Calculated properties

formula	space group	system	method	volume [Å³ per atom]
AgNa3O	#221	(001) biaxial strain, ε = -1.6%	LDA	17.7
PtVTe4	#10	-	PBE+D3(BJ)	24.7